According to r2SCAN on rescaled PBEsol geometries, decohesion at a (0001) layer of arsenic atoms substituting for cobalt in cobalt in P6$_{3}$/mmc (Γ_As = 4.78 nm⁻² (1 per 4 primitive 2D cells), cell charge q = 0, cleaved between atomic planes spaced by 1.98 Å) (remark: not checked against measurements) has an ideal work of separation to form two relaxed surfaces of 3.19 J/m².
At the RPBE on rescaled r2SCAN geometries level, decohesion at a (111) layer of gold atoms substituting for copper in copper in Fm$\bar{3}$m (Γ_Au = 4.52 nm⁻² (1 per 4 primitive 2D cells), cell charge q = 0, cleaved between atomic planes spaced by 2.06 Å) (remark: not checked against measurements) shows an ideal work of separation to form two relaxed surfaces of 1.885 J/m².
According to PBEsol on rescaled r2SCAN geometries, mode I cleavage on (310) in ruthenium aluminide in Pm$\bar{3}$m (interlayer spacing 0.94 Å at the cut, mixed Ru/Al termination on both faces) (remark: not checked against measurements; may be of another magnetic state) has a relaxed work of separation W$_{sep}$ in the 1×1 surface cell (both surfaces combined) of 5.65 J/m², an unrelaxed work of separation (both surfaces combined) of 6.13 J/m² and a critical stress σ$_{c}$ for rigid cleavage, estimated at the r²SCAN peak-stress opening of 35.8 GPa.
At the r2SCAN+rVV10 on r2SCAN geometries level, mode I cleavage on (101) in nickel monosilicide in Pnma (MnP prototype, lattice parameters b < a < c, cut across a 0.71 Å interplanar gap, each side ending in Si) (remark: not checked against measurements) shows a relaxed work of separation W$_{sep}$ in the 1×1 surface cell (both surfaces combined) of 4.30 J/m², an unrelaxed work of separation (both surfaces combined) of 4.70 J/m² and a critical stress σ$_{c}$ for rigid cleavage, estimated at the r²SCAN peak-stress opening of 33.3 GPa.
At the PBEsol on rescaled r2SCAN geometries level, decohesion at a (0001) layer of scandium atoms substituting for ruthenium in ruthenium in P6$_{3}$/mmc (Γ_Sc = 3.95 nm⁻² (1 per 4 primitive 2D cells), cell charge q = 0, cleaved between atomic planes spaced by 2.13 Å) (remark: not checked against measurements) shows an ideal work of separation to form two relaxed surfaces of 5.28 J/m².
At the HSE06 on r2SCAN geometries level, mode I cleavage on (111) in sodium chloride in Fm$\bar{3}$m (cleaved along a stepped path, lateral cell parameters 7.92 Å, 7.92 Å and 60°) (remark: not checked against measurements; may depend on the slab's thickness; may be of another magnetic state) shows an ideal work of separation to form two relaxed surfaces in the most favorable configuration found with r2SCAN of 0.758 J/m².
According to HSE06 on r2SCAN geometries, cleavage on the (110) plane of CaF2 in Fm-3m (fluorite-type structure, with a stepped cut in a cell of 3.84 × 10.87 Å) (remark: not checked against measurements) has an ideal work of separation to form two relaxed surfaces in the most favorable configuration found with r2SCAN of 1.112 J/m².
According to PBEsol on rescaled r2SCAN geometries, decohesion at a (111) layer of cadmium atoms substituting for aluminum in aluminum in Fm$\bar{3}$m (Γ_Cd = 3.63 nm⁻² (1 per 4 primitive 2D cells), cell charge q = 0, cleaved between atomic planes spaced by 2.30 Å) (remark: not checked against measurements) has an ideal work of separation to form two relaxed surfaces of 1.649 J/m².
According to DFT (r2SCAN), mode I cleavage on (111) in niobium carbide in Fm$\bar{3}$m (cleaved along a stepped path, lateral cell parameters 6.34 Å, 6.34 Å and 60°) (remark: not checked against measurements) has an ideal work of separation to form two relaxed surfaces in the most favorable configuration found with r2SCAN of 5.98 J/m².
At the r2SCAN+rVV10 on r2SCAN geometries level, decohesion at a (111) layer of ruthenium atoms substituting for platinum in platinum in Fm$\bar{3}$m (Γ_Ru = 3.72 nm⁻² (1 per 4 primitive 2D cells), cell charge q = 0, cleaved between atomic planes spaced by 2.27 Å) (remark: not checked against measurements) shows an ideal work of separation to form two relaxed surfaces of 4.51 J/m².
According to r2SCAN+rVV10 on r2SCAN geometries, mode I cleavage on (110) in gallium antimonide in F$\bar{4}$3m (interlayer spacing 2.17 Å at the cut, mixed Ga/Sb termination on both faces) (remark: not checked against measurements) has a relaxed work of separation W$_{sep}$ in the 1×1 surface cell (both surfaces combined) of 1.364 J/m², an unrelaxed work of separation (both surfaces combined) of 2.21 J/m² and a critical stress σ$_{c}$ for rigid cleavage, estimated at the r²SCAN peak-stress opening of 13.0 GPa.
According to DFT (r2SCAN), cleavage through a sheet of Al on Rh sites in the (111) plane of Rh in Fm-3m (4.0 Al per nm² or 1 per 4 primitive cells of the plane, neutral cell, cut between atomic planes 2.19 Å apart) (remark: not checked against measurements) has an ideal work of separation to form two relaxed surfaces of 4.49 J/m².